DFT results

When a neutral P-on-As antisite in Eu2Ag2PAs (P-6m2) (24-atom cell) is calculated with PBEsol, the mean outward shift of the defect site's first shell of neighbours is -0.069 Å and the largest shift of a host atom is 0.069 Å.
We ran r2SCAN+rVV10 on a neutral Mo-on-I antisite (site 2 of 4) in MoI3 (Pmmn) (32-atom cell) and found that its mean outward shift of the defect site's first shell of neighbours is -0.622 Å and its largest shift of a host atom is 0.989 Å.
We ran r2SCAN on a neutral Sc monovacancy in lanthanum yttrium scandium phosphide (LaY₂ScP₄) (P2/m, No. 10) (32-atom cell) and found that its mean outward shift of the defect site's first shell of neighbours is 0.184 Å and its largest shift of a host atom is 0.203 Å.
We ran r2SCAN on a neutral Nb monovacancy (site 1 of 2) in niobium oxide (Nb₆O) (C2/m, No. 12) (28-atom cell) and found that its mean outward shift of the defect site's first shell of neighbours is -0.062 Å and its largest shift of a host atom is 0.090 Å.
When a neutral Zr vacancy (site 2 of 2) in Zr2Ti2CrN5 (I4mm) (50-atom cell) is calculated with r2SCAN (remark: not the ground state), the mean outward shift of the defect site's first shell of neighbours is 0.077 Å and the largest shift of a host atom is 0.146 Å.
We ran r2SCAN on a neutral Zn vacancy in Hg3ZnS4 (P-43m) (32-atom cell) and found that its mean outward shift of the defect site's first shell of neighbours is -0.075 Å and its largest shift of a host atom is 0.126 Å.
We ran r2SCAN on a neutral Ga monovacancy (site 3 of 4) in AsGa₃Sb₂ (Pmm2, No. 25) (24-atom cell) and found that its mean outward shift of the defect site's first shell of neighbours is -0.194 Å and its largest shift of a host atom is 0.241 Å.
We ran r2SCAN on a neutral Mg vacancy (next to 4 Ga and 5 Mg) in BaMg3Ga2 (P-1) (36-atom cell) and found that its mean outward shift of the defect site's first shell of neighbours is -0.016 Å and its largest shift of a host atom is 0.275 Å.
We ran r2SCAN on a neutral Cd monovacancy (site 1 of 3) in ordered Cd₀.₆Zn₀.₄S₀.₄Te₀.₆ (Imm2, No. 44) (30-atom cell) and found that its mean outward shift of the defect site's first shell of neighbours is -0.338 Å and its largest shift of a host atom is 0.729 Å.
We ran r2SCAN on a neutral P monovacancy (site 4 of 4) in Al₂Ga₅P₄Sb₃ (Cm, No. 8) (42-atom cell) and found that its mean outward shift of the defect site's first shell of neighbours is -0.441 Å and its largest shift of a host atom is 1.506 Å.
When a neutral S vacancy (site 2 of 2) in Mo2S2SeTe (P3m1) (24-atom cell) is calculated with r2SCAN+D3(BJ), the mean outward shift of the defect site's first shell of neighbours is -0.016 Å and the largest shift of a host atom is 0.054 Å.
When a neutral Nb monovacancy in intermetallic CaTiNbIr₂ (I-4m2, No. 119) (25-atom cell) is calculated with r2SCAN, the mean outward shift of the defect site's first shell of neighbours is 0.114 Å and the largest shift of a host atom is 0.120 Å.
We ran r2SCAN on a neutral Al-on-As antisite in InAlAsSb (P3m1) (36-atom cell) and found that its mean outward shift of the defect site's first shell of neighbours is 0.035 Å and its largest shift of a host atom is 0.145 Å.
We ran r2SCAN on a neutral Ni vacancy in Sc4Pd2NiZn (R-3m) (32-atom cell) and found that its mean outward shift of the defect site's first shell of neighbours is 0.006 Å and its largest shift of a host atom is 0.033 Å.
We ran r2SCAN on a neutral Pd monovacancy (site 4 of 5) in intermetallic MgSc₃Pd₁₂ (P4/mmm, No. 123) (32-atom cell) and found that its mean outward shift of the defect site's first shell of neighbours is -0.030 Å and its largest shift of a host atom is 0.059 Å.
We ran r2SCAN on a neutral Nb monovacancy in intermetallic NbCuIn₂ (P4/mmm, No. 123) (32-atom cell) and found that its mean outward shift of the defect site's first shell of neighbours is -0.033 Å and its largest shift of a host atom is 0.139 Å.
When a neutral Ta vacancy in TaNb5C3 (R3) (36-atom cell) is calculated with r2SCAN, the mean outward shift of the defect site's first shell of neighbours is 0.075 Å and the largest shift of a host atom is 0.080 Å.
We ran r2SCAN on neutral Sc on the In site (site 1 of 2) in yttrium scandium indium nitride (YSc₃In₂N₆) (P3m1, No. 156) (48-atom cell) and found that its mean outward shift of the defect site's first shell of neighbours is -0.035 Å and its largest shift of a host atom is 0.050 Å.
We ran r2SCAN on a neutral Sc-on-Rh antisite in Sc3Rh2PdGa3 (P31m) (27-atom cell) and found that its mean outward shift of the defect site's first shell of neighbours is 0.147 Å and its largest shift of a host atom is 0.405 Å.
When a neutral In-on-Ga antisite (site 1 of 3) in InGa3Al2As6 (Pm) (48-atom cell) is calculated with HSE06, the mean outward shift of the defect site's first shell of neighbours is 0.132 Å and the largest shift of a host atom is 0.136 Å.
When a neutral Si monovacancy (site 5 of 5) in tin silicide (SnSi₁₁) (P31m, No. 157) (36-atom cell) is calculated with PBEsol, the mean outward shift of the defect site's first shell of neighbours is -0.150 Å and the largest shift of a host atom is 0.254 Å.
When a neutral Al-on-In antisite in CuInAl4O8 (F-43m) (56-atom cell) is calculated with r2SCAN, the mean outward shift of the defect site's first shell of neighbours is -0.201 Å and the largest shift of a host atom is 0.201 Å.
We ran r2SCAN on a neutral Cu monovacancy in intermetallic MgCu₂Zn₄ (I4/mmm, No. 139) (28-atom cell) and found that its mean outward shift of the defect site's first shell of neighbours is -0.028 Å and its largest shift of a host atom is 0.078 Å.
When a neutral Ge monovacancy (site 2 of 5) in tin germanide (SnGe₁₁) (C222, No. 21) (24-atom cell) is calculated with r2SCAN, the mean outward shift of the defect site's first shell of neighbours is -0.151 Å and the largest shift of a host atom is 0.292 Å.
When a neutral Hf monovacancy in hafnium tantalum silicide (HfTa₂Si₂) (P4/mbm, No. 127) (30-atom cell) is calculated with r2SCAN, the mean outward shift of the defect site's first shell of neighbours is -0.122 Å and the largest shift of a host atom is 0.127 Å.
We ran r2SCAN on a neutral Mn monovacancy in intermetallic Hf₃MnIr₂ (P4/mmm, No. 123) (24-atom cell) and found that its mean outward shift of the defect site's first shell of neighbours is -0.028 Å and its largest shift of a host atom is 0.071 Å.
We ran r2SCAN+D3(BJ) on a neutral S monovacancy (site 2 of 5) in S₅Se₅Ta₂W₃ (Cm, No. 8) (30-atom cell) and found that its mean outward shift of the defect site's first shell of neighbours is -0.051 Å and its largest shift of a host atom is 0.135 Å.
We ran r2SCAN on a neutral Mg monovacancy (next to 2 Cu and 10 Mg) in intermetallic Mg₁₄CuAl (P-6m2, No. 187) (48-atom cell) and found that its mean outward shift of the defect site's first shell of neighbours is -0.044 Å and its largest shift of a host atom is 0.300 Å.
We ran r2SCAN on a neutral Ta vacancy in TaNO (I41md) (30-atom cell) and found that its mean outward shift of the defect site's first shell of neighbours is 0.142 Å and its largest shift of a host atom is 0.403 Å.
We ran r2SCAN on a neutral Al monovacancy in intermetallic SrYAl₄ (F-43m, No. 216) (24-atom cell) and found that its mean outward shift of the defect site's first shell of neighbours is 0.045 Å and its largest shift of a host atom is 0.090 Å.
When a neutral F vacancy in RbK2H2F (I4/mmm) (30-atom cell) is calculated with r2SCAN, the mean outward shift of the defect site's first shell of neighbours is 0.137 Å and the largest shift of a host atom is 0.220 Å.
We ran r2SCAN on a neutral Hf vacancy in Hf2GaN (P63/mmc) (32-atom cell) and found that its mean outward shift of the defect site's first shell of neighbours is 0.095 Å and its largest shift of a host atom is 0.148 Å.